At the WC level, Al3PAsSb (No. 21) shows a computed electronic band gap of 0.87 eV.
At the PBEsol+D3(BJ) level, Li10N3Br (P-6m2) shows an average volume per atom of 12.5 Å3/atom.